formula; case; theory; remark; result
neutral B atom interacting with a neutral Os atom in vacuum; lowest electronic state found, relative to the separate atoms; scalar-relativistic r2SCAN; "not checked against measurements; lacks spin-orbit coupling, which matters here"; "interaction energy ΔE_int at 0.7 Å 188.8 eV; interaction energy ΔE_int at 0.8 Å 110.1 eV; interaction energy ΔE_int at 0.9 Å 64.55 eV; interaction energy ΔE_int at 1 Å 37.42 eV; interaction energy ΔE_int at 1.1 Å 20.11 eV; interaction energy ΔE_int at 1.2 Å 9.608 eV"
α-cristobalite SiO2(101) with 4.9 single silanols per nm²; "O atom (in C2H7HfO2S; bonded to C and Hf; one of 2 alike) of the adsorbed product of the step O-Hf(OMe)3* + H2S → O-Hf(OMe)2(SH)* + MeOH (earlier: Hf(OMe)4 monomer binds at O-H and loses OMe as MeOH), coverage 0.61 per nm²"; PBEsol ΔSCF on r2SCAN+rVV10 geometries; "its lab check passed, but had no case like this; the product may have lower forms"; "O 1s binding energy (referenced to the vacuum level of the adsorbate-free surface, calibrated to one measured line) 537.34 eV; binding energy offset of the oxygen 1s photoemission peak from the substrate's own peak -0.61 eV"